Relaxed structures from a DFT study of an adatom of In on free-standing monolayer GaSe

They can include metastable forms and reference structures, such as a clean host or a free molecule. Learned potentials proposed many of the starting structures, and made any amorphous part.

A slab (Ga72InSe72, charge +1), relaxed in HSE06:
145
Lattice="22.6561 0 0 -11.328 19.6207 0 0 0 21" pbc="T T F"
Se 0.011 2.186 6.979
Se 3.784 2.182 7.008
Se 7.555 2.181 7.01
Se 11.326 2.181 7.01
Se 15.097 2.182 7.008
Se 18.87 2.186 6.98
Se -1.888 5.471 6.979
Se 1.894 5.455 7.009
Se 5.668 5.452 7.011
Se 9.441 5.451 7.011
Se 13.213 5.452 7.011
Se 16.987 5.455 7.008
Se -3.778 8.725 7.007
Se 0.003 8.725 7.007
Se 3.779 8.721 7.01
Se 7.553 8.72 7.011
Se 11.328 8.719 7.011
Se 15.102 8.721 7.01
Se -5.664 11.99 7.009
Se -1.888 11.991 7.008
Se 1.889 11.99 7.009
Se 5.664 11.988 7.01
Se 9.44 11.986 7.011
Se 13.217 11.988 7.01
Se -7.548 15.256 7.007
Se -3.774 15.259 7.008
Se -0.001 15.259 7.008
Se 3.773 15.255 7.007
Se 7.55 15.253 7.009
Se 11.331 15.253 7.008
Se -9.421 18.52 6.979
Se -5.658 18.529 7.007
Se -1.887 18.53 7.009
Se 1.883 18.53 7.007
Se 5.646 18.52 6.98
Se 9.441 18.518 6.98
Ga -1.887 3.287 8.091
Ga 1.896 3.274 8.138
Ga 16.984 3.274 8.139
Ga -9.433 16.344 8.149
Ga 5.658 16.344 8.15
Ga 9.441 16.342 8.139
Ga -11.313 19.612 8.09
Ga -7.543 19.618 8.149
Ga 3.768 19.618 8.15
Ga 7.538 19.612 8.09
Ga 7.557 0.001 8.163
Ga 11.324 0.001 8.163
Ga 5.675 3.275 8.163
Ga 9.441 3.273 8.165
Ga 13.206 3.275 8.163
Ga -3.778 6.548 8.15
Ga 0.002 6.548 8.15
Ga 3.787 6.546 8.163
Ga 7.556 6.542 8.166
Ga 11.325 6.542 8.166
Ga 15.095 6.546 8.163
Ga -5.667 9.813 8.163
Ga -1.888 9.815 8.16
Ga 1.892 9.813 8.163
Ga 5.668 9.808 8.165
Ga 9.441 9.806 8.166
Ga 13.214 9.808 8.165
Ga -7.551 13.075 8.163
Ga -3.775 13.08 8.163
Ga 0 13.08 8.163
Ga 3.776 13.075 8.163
Ga 7.552 13.068 8.164
Ga 11.329 13.068 8.163
Ga -5.659 16.348 8.16
Ga -1.887 16.35 8.163
Ga 1.884 16.348 8.16
Ga -1.888 3.317 10.54
Ga -11.285 19.597 10.539
Ga 7.511 19.597 10.539
Ga 3.792 0 10.607
Ga 7.558 0.002 10.62
Ga 11.324 0.001 10.62
Ga 15.089 0.001 10.607
Ga 1.958 3.31 10.601
Ga 5.684 3.278 10.621
Ga 9.44 3.274 10.622
Ga 13.197 3.278 10.621
Ga 16.923 3.31 10.601
Ga 7.558 6.543 10.623
Ga 11.323 6.543 10.623
Ga -3.783 6.552 10.608
Ga 0.008 6.552 10.608
Ga 3.794 6.553 10.621
Ga 15.088 6.553 10.621
Ga -5.668 9.813 10.62
Ga -1.888 9.814 10.617
Ga 1.893 9.813 10.62
Ga 5.668 9.808 10.622
Ga 9.441 9.804 10.623
Ga 13.213 9.808 10.622
Ga -7.551 13.075 10.62
Ga -3.775 13.08 10.62
Ga 0 13.08 10.62
Ga 3.776 13.075 10.62
Ga 7.55 13.059 10.621
Ga 11.331 13.059 10.621
Ga -9.432 16.337 10.607
Ga -5.659 16.348 10.616
Ga -1.887 16.35 10.62
Ga 1.884 16.348 10.616
Ga 5.657 16.337 10.607
Ga 9.441 16.27 10.601
Se -0.009 2.174 11.695
Se 18.889 2.175 11.694
Se 9.441 18.541 11.694
Se 3.785 2.178 11.774
Se 7.556 2.179 11.78
Se 11.325 2.179 11.78
Se 15.095 2.178 11.775
Se -1.888 5.444 11.758
Se 1.892 5.458 11.775
Se 5.668 5.452 11.78
Se 9.441 5.45 11.78
Se 13.213 5.452 11.78
Se 16.989 5.458 11.775
Se -3.775 8.718 11.772
Se 0 8.718 11.772
Se 3.778 8.723 11.78
Se 7.553 8.72 11.78
Se 11.328 8.72 11.781
Se 15.103 8.723 11.78
Se -5.663 11.99 11.777
Se -1.888 11.989 11.775
Se 1.888 11.99 11.777
Se 5.663 11.988 11.78
Se 9.441 11.986 11.78
Se 13.219 11.987 11.78
Se -7.553 15.261 11.771
Se -3.776 15.261 11.775
Se 0.001 15.261 11.775
Se 3.778 15.261 11.772
Se 7.546 15.254 11.775
Se 11.335 15.253 11.775
Se -9.443 18.533 11.756
Se -5.665 18.531 11.771
Se -1.887 18.53 11.776
Se 1.89 18.531 11.772
Se 5.669 18.533 11.756
In 20.767 1.089 14.021

A slab (Ga72InSe72, net moment 1 μB), relaxed in HSE06:
145
Lattice="22.6561 0 0 -11.328 19.6207 0 0 0 21" pbc="T T F"
Se 7.604 2.137 6.9
Se 5.653 5.516 6.901
Se 3.835 2.213 6.991
Se 11.347 2.177 6.985
Se 15.117 2.179 6.996
Se 18.894 2.181 7.011
Se 1.891 5.443 7.034
Se 9.44 5.45 6.972
Se -1.884 5.453 7.016
Se 13.221 5.451 6.989
Se 16.998 5.451 7.008
Se -3.773 8.72 7.014
Se 0.001 8.717 7.017
Se 3.771 8.733 7.001
Se 7.559 8.738 6.985
Se 11.332 8.724 6.989
Se 15.109 8.723 7.002
Se -5.662 11.993 7.014
Se -1.888 11.99 7.016
Se 1.886 11.994 7.008
Se 5.665 11.999 6.998
Se 9.446 12.001 6.996
Se 13.22 11.995 7.008
Se -7.547 15.262 7.015
Se -3.778 15.263 7.016
Se 0.002 15.257 7.008
Se 3.778 15.262 7.005
Se 7.557 15.265 7.007
Se 11.336 15.271 7.011
Se -5.669 18.537 7.033
Se -1.879 18.519 7.001
Se 1.896 18.527 6.998
Se 5.67 18.532 7.007
Se 9.441 18.531 6.996
Se 0.035 2.197 7.053
Se -9.408 18.552 7.054
Ga 7.569 0.019 8.142
Ga 11.334 0.002 8.145
Ga 22.653 -0.002 8.143
Ga 5.791 3.343 8.114
Ga 9.426 3.258 8.113
Ga 13.22 3.27 8.143
Ga 3.801 6.546 8.142
Ga 7.535 6.534 8.114
Ga 11.322 6.536 8.133
Ga 5.669 9.814 8.145
Ga 9.442 9.814 8.143
Ga 15.105 0.002 8.153
Ga 18.884 0 8.157
Ga 3.814 0.074 8.185
Ga -1.879 3.276 8.164
Ga 1.972 3.265 8.184
Ga 16.995 3.27 8.156
Ga -3.776 6.541 8.165
Ga 0.005 6.539 8.172
Ga 15.1 6.54 8.151
Ga -5.664 9.81 8.162
Ga -1.885 9.81 8.168
Ga 1.892 9.816 8.162
Ga 13.214 9.807 8.151
Ga -7.551 13.08 8.165
Ga -3.775 13.083 8.168
Ga 0.003 13.082 8.165
Ga 3.778 13.081 8.157
Ga 7.555 13.08 8.153
Ga 11.329 13.083 8.156
Ga -9.43 16.354 8.164
Ga -5.662 16.355 8.172
Ga -1.881 16.351 8.162
Ga 1.89 16.352 8.157
Ga 5.665 16.351 8.157
Ga 9.443 16.354 8.157
Ga 7.562 0.031 10.603
Ga 11.329 0.008 10.601
Ga 15.096 0.003 10.609
Ga 3.795 0.051 10.645
Ga 5.618 3.245 10.58
Ga 1.943 3.261 10.645
Ga 9.405 3.265 10.571
Ga 13.206 3.269 10.599
Ga 16.971 3.271 10.613
Ga 20.7 3.294 10.621
Ga 0.001 6.538 10.626
Ga 3.808 6.534 10.603
Ga 7.531 6.513 10.571
Ga 11.318 6.534 10.588
Ga 15.094 6.539 10.607
Ga 18.871 6.545 10.623
Ga -1.886 9.81 10.624
Ga 1.894 9.809 10.618
Ga 5.672 9.807 10.601
Ga 9.435 9.802 10.599
Ga 13.21 9.801 10.607
Ga 16.989 9.808 10.618
Ga -3.775 13.083 10.624
Ga 0.003 13.082 10.621
Ga 3.777 13.078 10.614
Ga 7.551 13.072 10.61
Ga 11.319 13.062 10.612
Ga 15.104 13.07 10.622
Ga 5.658 16.347 10.613
Ga 9.43 16.339 10.615
Ga 13.203 16.279 10.621
Ga -5.666 16.353 10.626
Ga -1.886 16.356 10.618
Ga 1.886 16.353 10.614
Ga 7.537 19.618 10.615
Ga 11.284 19.595 10.588
Se -0.027 2.175 11.728
Se 11.317 2.189 11.739
Se 9.43 5.444 11.726
Se 7.555 8.707 11.739
Se -9.458 18.51 11.728
Se 7.549 2.192 11.758
Se 15.092 2.181 11.764
Se 18.851 2.174 11.78
Se 5.674 5.442 11.758
Se 16.982 5.45 11.766
Se -1.896 5.456 11.787
Se 1.903 5.453 11.765
Se 13.206 5.45 11.752
Se -3.779 8.722 11.776
Se 0.003 8.718 11.777
Se 3.785 8.718 11.757
Se 11.323 8.711 11.752
Se 15.099 8.717 11.765
Se -5.664 11.987 11.775
Se -1.886 11.991 11.775
Se 1.891 11.99 11.772
Se 5.665 11.986 11.763
Se 9.435 11.979 11.764
Se 13.211 11.982 11.766
Se 11.309 15.238 11.78
Se -7.551 15.25 11.787
Se -3.776 15.264 11.777
Se 0.001 15.263 11.772
Se 3.774 15.259 11.767
Se 7.546 15.254 11.766
Se -5.654 18.541 11.766
Se -1.886 18.539 11.757
Se 1.885 18.534 11.763
Se 5.656 18.529 11.766
Se 9.425 18.522 11.78
Se 3.645 2.104 11.988
In 1.632 0.944 14.1

A slab (Ga72InSe72, charge -1), relaxed in r2SCAN+rVV10:
145
Lattice="22.5035 0 0 -11.2517 19.4886 0 0 0 21" pbc="T T F"
Se 3.75 2.262 6.901
Se -5.519 18.356 6.921
Se 7.516 2.178 7.028
Se 11.274 2.184 7.041
Se -1.809 18.396 7.022
Se 1.916 18.403 7.045
Se 15.016 2.182 7.08
Se 18.754 2.179 7.097
Se -1.885 5.414 7.112
Se 1.858 5.41 7.086
Se 5.635 5.431 7.065
Se 9.388 5.443 7.063
Se 13.135 5.447 7.086
Se 16.874 5.439 7.107
Se -3.766 8.685 7.12
Se -0.008 8.652 7.104
Se 3.747 8.657 7.084
Se 7.507 8.673 7.096
Se 11.259 8.703 7.122
Se 14.996 8.703 7.124
Se -1.877 11.903 7.1
Se 1.878 11.895 7.088
Se 5.633 11.905 7.11
Se 9.38 11.932 7.121
Se -5.651 11.956 7.142
Se -3.731 15.149 7.083
Se 0.026 15.141 7.064
Se 3.769 15.148 7.086
Se 7.501 15.151 7.084
Se 5.655 18.401 7.081
Se -9.331 18.473 7.088
Se -0.016 2.11 7.208
Se 13.122 11.961 7.15
Se -7.533 15.241 7.203
Se 9.447 18.436 7.246
Se 11.298 15.203 7.257
Ga 3.927 0.104 8.095
Ga -3.721 19.47 8.147
Ga 11.288 0.008 8.191
Ga 15.025 0.003 8.222
Ga 1.912 3.226 8.227
Ga 5.598 3.23 8.175
Ga 9.382 3.259 8.194
Ga 13.131 3.268 8.223
Ga 3.747 6.482 8.232
Ga 7.5 6.497 8.236
Ga 11.251 6.521 8.246
Ga 0.005 12.986 8.243
Ga 3.75 12.984 8.249
Ga -1.85 16.242 8.21
Ga 1.89 16.243 8.22
Ga 18.756 0.019 8.268
Ga 16.883 3.264 8.254
Ga 20.618 3.252 8.29
Ga -3.752 6.514 8.27
Ga -0.001 6.485 8.266
Ga 15 6.53 8.263
Ga -1.874 9.746 8.267
Ga 1.875 9.731 8.252
Ga 5.621 9.733 8.254
Ga -5.636 9.789 8.286
Ga 9.367 9.767 8.273
Ga 13.128 9.797 8.294
Ga -3.742 13.009 8.268
Ga 7.504 13.002 8.277
Ga 11.239 13.007 8.344
Ga -7.519 13.074 8.315
Ga 5.642 16.237 8.251
Ga 9.348 16.23 8.301
Ga -5.59 16.287 8.259
Ga -11.107 19.447 8.441
Ga -9.367 16.397 8.48
Ga -7.368 19.208 10.479
Ga 11.287 0.009 10.619
Ga 5.543 3.12 10.612
Ga 9.374 3.257 10.622
Ga -1.825 16.244 10.642
Ga -3.679 19.481 10.581
Ga 14.985 0.005 10.653
Ga 18.636 0.031 10.686
Ga 1.903 3.153 10.662
Ga 13.118 3.268 10.654
Ga 16.865 3.27 10.686
Ga 20.599 3.252 10.713
Ga 3.742 6.449 10.663
Ga 7.471 6.443 10.665
Ga -3.758 6.521 10.702
Ga 0.007 6.456 10.697
Ga 11.244 6.515 10.677
Ga 14.993 6.532 10.694
Ga -1.868 9.735 10.698
Ga 1.874 9.716 10.683
Ga 5.608 9.709 10.684
Ga 9.339 9.725 10.706
Ga -5.642 9.805 10.718
Ga 13.124 9.804 10.727
Ga -3.735 13.002 10.698
Ga 0.005 12.981 10.675
Ga 3.737 12.974 10.678
Ga 7.479 12.978 10.717
Ga -7.545 13.135 10.741
Ga 1.886 16.242 10.651
Ga 5.615 16.228 10.687
Ga 9.33 16.173 10.709
Ga -5.51 16.269 10.706
Ga -8.762 17.142 10.743
Ga 11.178 12.971 10.773
Ga 11.292 19.401 10.926
Se 3.717 1.929 11.745
Se 7.507 2.154 11.743
Se 11.267 15.171 11.718
Se 11.247 2.171 11.79
Se 14.982 2.173 11.817
Se 1.889 5.346 11.822
Se 5.598 5.315 11.787
Se 9.374 5.404 11.817
Se 13.119 5.426 11.832
Se 16.862 5.435 11.849
Se 0.006 8.633 11.848
Se 3.74 8.616 11.836
Se 7.467 8.602 11.841
Se -1.859 11.899 11.85
Se 1.87 11.886 11.838
Se 5.594 11.876 11.843
Se 3.734 15.146 11.827
Se -3.649 15.155 11.85
Se 0.032 15.154 11.818
Se -5.449 18.436 11.827
Se -1.807 18.418 11.776
Se 1.877 18.409 11.81
Se 9.22 18.395 11.819
Se -0.028 2.199 11.861
Se 18.711 2.179 11.875
Se -1.894 5.427 11.865
Se -3.763 8.69 11.859
Se 11.242 8.673 11.851
Se 14.996 8.689 11.869
Se 9.307 11.854 11.907
Se -5.644 11.98 11.862
Se 13.119 11.958 11.905
Se 7.439 15.133 11.896
Se -7.436 15.317 11.867
Se 5.558 18.398 11.852
Se -9.869 18.298 12.61
In 10.72 16.741 14.099

A slab (Ga72InSe72, charge -1), relaxed in r2SCAN+rVV10:
145
Lattice="22.5035 0 0 -11.2517 19.4886 0 0 0 21" pbc="T T F"
Se 5.547 18.367 6.934
Se 18.754 2.301 6.954
Se 11.222 2.165 7.118
Se 14.988 2.184 7.078
Se -1.869 5.439 7.144
Se 9.347 5.406 7.141
Se 13.104 5.429 7.096
Se 16.859 5.483 7.08
Se -3.744 8.699 7.122
Se 11.237 8.668 7.134
Se 14.991 8.702 7.102
Se -5.624 11.939 7.146
Se -1.863 11.924 7.147
Se 13.126 11.94 7.139
Se 3.754 15.136 7.105
Se 0.004 15.16 7.138
Se 1.851 18.407 7.107
Se 9.318 18.407 7.143
Se 3.709 2.129 7.216
Se 7.462 2.153 7.175
Se 1.851 5.37 7.2
Se 5.596 5.387 7.18
Se 3.742 8.636 7.174
Se 7.486 8.646 7.161
Se 0.011 8.667 7.157
Se 1.891 11.908 7.158
Se 5.636 11.9 7.164
Se 9.376 11.905 7.151
Se -7.513 15.18 7.199
Se -3.754 15.172 7.17
Se -5.654 18.402 7.2
Se -1.889 18.408 7.151
Se -0.049 2.093 7.278
Se 7.579 15.168 7.252
Se 11.231 15.206 7.311
Se -9.427 18.407 7.323
Ga 18.595 0.111 8.105
Ga 13.112 3.256 8.246
Ga 16.891 3.289 8.193
Ga 14.981 6.532 8.247
Ga 5.627 16.272 8.216
Ga 3.777 19.478 8.195
Ga 11.247 0.002 8.287
Ga 9.351 3.237 8.301
Ga 20.577 3.26 8.319
Ga -3.756 6.525 8.267
Ga -0.009 6.5 8.328
Ga 3.722 6.464 8.343
Ga 7.475 6.476 8.318
Ga 11.234 6.494 8.278
Ga 1.878 9.745 8.323
Ga 5.616 9.73 8.323
Ga 9.367 9.742 8.307
Ga -5.631 9.766 8.279
Ga -1.868 9.757 8.301
Ga 13.119 9.769 8.279
Ga -7.503 13.011 8.326
Ga -3.742 13.004 8.312
Ga 0.013 13.001 8.305
Ga 3.765 12.999 8.308
Ga 7.514 12.978 8.331
Ga 11.247 12.986 8.334
Ga -1.868 16.246 8.311
Ga 1.892 16.244 8.27
Ga -3.767 19.473 8.335
Ga 1.826 3.195 8.382
Ga 5.58 3.219 8.353
Ga -5.632 16.243 8.363
Ga -7.515 19.47 8.44
Ga -9.355 16.239 8.469
Ga 9.381 16.372 8.483
Ga 11.15 19.403 8.539
Ga 19 0.332 10.466
Ga 15.099 0.035 10.635
Ga 16.855 3.326 10.629
Ga 5.681 16.28 10.642
Ga 11.302 0.006 10.717
Ga 9.356 3.234 10.732
Ga 13.111 3.255 10.675
Ga -3.771 6.547 10.699
Ga 7.476 6.469 10.748
Ga 11.238 6.484 10.709
Ga 14.979 6.533 10.675
Ga 9.372 9.721 10.74
Ga 13.135 9.74 10.71
Ga -5.626 9.762 10.709
Ga -1.862 9.761 10.733
Ga -3.726 12.999 10.743
Ga 0.029 13.009 10.736
Ga 3.788 13.017 10.741
Ga -1.838 16.247 10.742
Ga 1.924 16.258 10.703
Ga 21.452 0.104 10.799
Ga 1.792 3.146 10.809
Ga 5.57 3.208 10.785
Ga 20.56 3.348 10.769
Ga -0.005 6.513 10.758
Ga 3.712 6.451 10.775
Ga 5.612 9.715 10.755
Ga 1.887 9.757 10.753
Ga 7.523 12.908 10.758
Ga 11.296 12.924 10.75
Ga -7.48 12.999 10.759
Ga -5.605 16.236 10.799
Ga -3.73 19.464 10.766
Ga -9.317 16.301 10.898
Ga -7.544 19.401 10.869
Ga 9.508 16.293 10.961
Se 5.884 18.505 11.67
Se 15.011 2.187 11.795
Se 13.127 5.413 11.846
Se 16.837 5.471 11.829
Se 1.981 18.433 11.836
Se -0.163 2.155 11.933
Se 7.498 2.155 11.91
Se 11.262 2.172 11.869
Se 18.638 2.313 11.885
Se 1.828 5.373 11.925
Se 5.609 5.394 11.924
Se 9.373 5.402 11.887
Se -1.917 5.514 11.91
Se 3.737 8.639 11.916
Se 7.496 8.637 11.903
Se 11.261 8.642 11.872
Se -3.756 8.696 11.875
Se 0.008 8.69 11.908
Se 15.003 8.667 11.866
Se -5.597 11.901 11.892
Se -1.843 11.923 11.896
Se 1.908 11.937 11.898
Se 5.623 11.883 11.919
Se 9.396 11.863 11.929
Se 13.167 11.856 11.911
Se 7.491 15.12 11.85
Se -3.692 15.151 11.913
Se 0.059 15.179 11.884
Se 3.818 15.214 11.864
Se -1.804 18.411 11.898
Se 3.716 2.139 11.968
Se 11.339 15.01 11.95
Se -7.433 15.107 11.972
Se -9.343 18.392 12.011
Se -5.551 18.389 11.961
Se 9.805 17.995 12.659
In 7.43 17.472 14.066

A slab (Ga72InSe72, charge -1), relaxed in r2SCAN+rVV10:
145
Lattice="22.5035 0 0 -11.2517 19.4886 0 0 0 21" pbc="T T F"
Se 3.649 15.121 6.926
Se 5.631 18.515 6.905
Se -0.06 15.16 7.029
Se -1.891 18.436 7.047
Se 1.865 18.43 7.034
Se 0.014 2.177 7.117
Se 3.759 2.202 7.111
Se 7.498 2.21 7.091
Se 11.245 2.206 7.068
Se 14.997 2.194 7.071
Se 18.775 2.174 7.091
Se -1.862 5.415 7.109
Se 1.896 5.449 7.124
Se 13.126 5.436 7.1
Se 16.886 5.421 7.088
Se 5.637 5.466 7.127
Se 9.373 5.466 7.124
Se -3.748 8.659 7.093
Se 0.007 8.667 7.104
Se 3.78 8.72 7.145
Se 11.253 8.696 7.122
Se 15 8.668 7.112
Se -5.639 11.912 7.09
Se -1.896 11.905 7.069
Se 1.861 11.913 7.088
Se 13.133 11.914 7.084
Se -7.525 15.165 7.083
Se -3.785 15.167 7.05
Se 7.459 15.237 7.091
Se -9.373 18.431 7.1
Se -5.635 18.434 7.085
Se 7.511 8.724 7.153
Se 5.663 12.006 7.207
Se 11.186 15.199 7.248
Se 9.396 18.364 7.212
Se 9.333 11.967 7.256
Ga 5.455 16.357 8.101
Ga 7.503 0.032 8.228
Ga 11.251 0.023 8.2
Ga 16.885 3.246 8.237
Ga 13.132 3.26 8.241
Ga -1.875 9.75 8.248
Ga -3.76 13.007 8.225
Ga -0.02 13.006 8.216
Ga 1.851 16.234 8.153
Ga -5.643 16.255 8.226
Ga -1.906 16.26 8.197
Ga 3.783 19.481 8.181
Ga 7.468 19.478 8.232
Ga 0.015 0.015 8.293
Ga 3.749 0.027 8.257
Ga -1.87 3.248 8.27
Ga 1.882 3.278 8.274
Ga 5.633 3.294 8.267
Ga 9.381 3.285 8.25
Ga -3.746 6.495 8.256
Ga 0.003 6.509 8.271
Ga 11.266 6.53 8.276
Ga 15.012 6.497 8.257
Ga 3.765 6.553 8.289
Ga 7.505 6.561 8.296
Ga -5.62 9.748 8.252
Ga 1.872 9.772 8.272
Ga 5.649 9.838 8.317
Ga 9.394 9.772 8.344
Ga 13.129 9.766 8.279
Ga 11.285 12.991 8.299
Ga 14.99 13.001 8.253
Ga 3.72 13.051 8.263
Ga -9.374 16.271 8.27
Ga 9.236 16.211 8.442
Ga 7.498 13.161 8.484
Ga 5.496 15.972 10.486
Ga 11.26 0.021 10.629
Ga -0.046 13.007 10.648
Ga 1.808 16.245 10.587
Ga -1.906 16.261 10.626
Ga 3.839 19.371 10.618
Ga 0.034 0.015 10.717
Ga 3.767 0.033 10.69
Ga 7.515 0.032 10.659
Ga 13.162 3.207 10.67
Ga 16.891 3.213 10.668
Ga 20.626 3.219 10.701
Ga 1.888 3.284 10.706
Ga 5.639 3.295 10.697
Ga 9.389 3.279 10.681
Ga -0.003 6.498 10.702
Ga 11.293 6.489 10.708
Ga 15.025 6.473 10.688
Ga 18.759 6.48 10.688
Ga 3.772 6.569 10.721
Ga 7.509 6.567 10.729
Ga -5.608 9.737 10.682
Ga -1.875 9.745 10.68
Ga 13.153 9.743 10.719
Ga 1.865 9.765 10.703
Ga 5.675 9.898 10.744
Ga 11.304 12.934 10.707
Ga -7.487 12.991 10.69
Ga -3.756 13.005 10.655
Ga 3.639 13.033 10.71
Ga 6.89 13.906 10.747
Ga -9.255 16.282 10.688
Ga -5.605 16.256 10.657
Ga 7.479 19.404 10.667
Ga 9.454 9.734 10.774
Ga 9.337 16.162 10.927
Se 9.367 11.934 11.719
Se 15.035 2.078 11.792
Se 18.744 2.108 11.827
Se 7.514 2.189 11.836
Se 11.258 2.168 11.822
Se 13.165 5.367 11.845
Se 16.893 5.38 11.841
Se 15.038 8.64 11.846
Se -3.741 8.65 11.842
Se -5.606 11.909 11.83
Se -1.903 11.917 11.823
Se -3.749 15.173 11.814
Se -0.064 15.181 11.783
Se 3.577 15.199 11.833
Se 11.411 15.157 11.817
Se 5.666 18.18 11.752
Se -5.601 18.425 11.82
Se -1.866 18.423 11.796
Se 1.875 18.407 11.75
Se 0.024 2.19 11.869
Se 3.771 2.198 11.853
Se -1.876 5.396 11.852
Se 9.39 5.437 11.855
Se 1.893 5.454 11.862
Se 5.637 5.453 11.872
Se 11.325 8.619 11.909
Se -0.011 8.662 11.854
Se 3.774 8.744 11.865
Se 7.515 8.721 11.908
Se 1.779 11.918 11.855
Se 13.192 11.897 11.899
Se 5.566 12.08 11.871
Se -7.429 15.161 11.856
Se -9.33 18.431 11.878
Se 9.41 18.449 11.864
Se 8 15.058 12.615
In 9.933 13.507 14.095

A slab (Ga72InSe72, charge -1), relaxed in HSE06:
145
Lattice="22.6561 0 0 -11.328 19.6207 0 0 0 21" pbc="T T F"
Se 3.775 2.272 6.868
Se -5.558 18.483 6.879
Se 7.568 2.193 6.985
Se 11.349 2.199 6.999
Se 15.117 2.197 7.036
Se 1.87 5.442 7.047
Se 5.672 5.465 7.025
Se 9.451 5.48 7.022
Se 13.223 5.485 7.045
Se 3.771 8.713 7.042
Se 1.889 11.973 7.045
Se 0.025 15.242 7.019
Se 3.792 15.249 7.041
Se -3.758 15.252 7.041
Se 7.553 15.253 7.049
Se -1.824 18.521 6.979
Se 1.926 18.527 7.001
Se 5.69 18.525 7.039
Se 18.88 2.191 7.06
Se -1.899 5.448 7.072
Se 16.987 5.475 7.065
Se -3.794 8.743 7.079
Se -0.01 8.708 7.062
Se 7.556 8.731 7.054
Se 11.335 8.763 7.081
Se 15.095 8.763 7.084
Se -5.692 12.037 7.102
Se -1.892 11.982 7.056
Se 5.669 11.984 7.066
Se 9.445 12.015 7.086
Se 13.206 12.046 7.119
Se -9.4 18.6 7.053
Se -0.017 2.121 7.17
Se -7.586 15.346 7.161
Se 11.375 15.308 7.225
Se 9.505 18.557 7.202
Ga 11.363 0.008 8.14
Ga 3.95 0.099 8.058
Ga 5.638 3.249 8.129
Ga 9.446 3.282 8.145
Ga -3.747 19.604 8.099
Ga 15.123 0.003 8.171
Ga 18.88 0.015 8.222
Ga 1.923 3.244 8.184
Ga 13.219 3.29 8.174
Ga 16.996 3.285 8.205
Ga 20.757 3.271 8.244
Ga -0.002 6.526 8.218
Ga 3.771 6.524 8.186
Ga 7.55 6.54 8.187
Ga -3.779 6.557 8.222
Ga 11.327 6.566 8.198
Ga 15.1 6.574 8.215
Ga -1.888 9.811 8.218
Ga 1.886 9.795 8.202
Ga 5.657 9.797 8.205
Ga 9.429 9.832 8.226
Ga -5.676 9.855 8.239
Ga 13.214 9.865 8.248
Ga -3.769 13.096 8.219
Ga 0.003 13.073 8.192
Ga 3.773 13.07 8.198
Ga 7.551 13.087 8.231
Ga 5.676 16.346 8.201
Ga -5.629 16.399 8.21
Ga -1.863 16.352 8.16
Ga 1.901 16.351 8.169
Ga 11.312 13.101 8.309
Ga -7.57 13.166 8.27
Ga 9.412 16.341 8.262
Ga -9.428 16.511 8.438
Ga -11.194 19.575 8.396
Ga -7.411 19.337 10.47
Ga 11.364 0.009 10.594
Ga 15.083 0.005 10.627
Ga 5.586 3.141 10.591
Ga 1.916 3.169 10.644
Ga 9.438 3.279 10.599
Ga 13.207 3.29 10.629
Ga 3.766 6.49 10.641
Ga 7.521 6.488 10.641
Ga 0.003 13.068 10.649
Ga 1.895 16.35 10.624
Ga -1.837 16.355 10.616
Ga -3.7 19.615 10.557
Ga 18.76 0.024 10.666
Ga 16.977 3.291 10.662
Ga 20.739 3.272 10.692
Ga 0.006 6.499 10.674
Ga -3.785 6.563 10.679
Ga 11.319 6.559 10.654
Ga 15.094 6.575 10.67
Ga -1.882 9.8 10.673
Ga 1.885 9.78 10.659
Ga 5.643 9.773 10.66
Ga 9.4 9.789 10.683
Ga -5.68 9.87 10.695
Ga 13.211 9.87 10.706
Ga -3.761 13.091 10.674
Ga 3.759 13.06 10.653
Ga 7.523 13.061 10.694
Ga -7.592 13.224 10.722
Ga 5.643 16.336 10.661
Ga 9.384 16.282 10.695
Ga -5.546 16.388 10.681
Ga -8.825 17.256 10.729
Ga 11.247 13.064 10.764
Ga 11.347 19.526 10.906
Se 3.749 1.949 11.721
Se 7.562 2.169 11.716
Se 11.314 15.267 11.72
Se -1.816 18.542 11.745
Se -0.029 2.209 11.834
Se 11.324 2.185 11.758
Se 15.082 2.187 11.786
Se 18.835 2.193 11.843
Se 1.899 5.38 11.794
Se 5.637 5.352 11.758
Se 9.437 5.44 11.786
Se -1.908 5.462 11.836
Se 13.207 5.462 11.802
Se 16.975 5.471 11.819
Se -3.788 8.747 11.829
Se 0.004 8.691 11.817
Se 3.762 8.673 11.806
Se 7.515 8.661 11.811
Se 11.316 8.73 11.823
Se 15.096 8.748 11.839
Se -1.873 11.98 11.818
Se 1.879 11.965 11.806
Se 5.626 11.953 11.814
Se -5.679 12.059 11.833
Se 3.753 15.246 11.796
Se -3.674 15.26 11.816
Se 0.03 15.255 11.785
Se -7.477 15.423 11.839
Se 1.888 18.532 11.777
Se 5.588 18.521 11.821
Se 9.27 18.515 11.804
Se -5.472 18.562 11.805
Se 9.363 11.929 11.88
Se 13.207 12.04 11.877
Se 7.476 15.232 11.863
Se -9.966 18.405 12.582
In 10.807 16.85 14.132
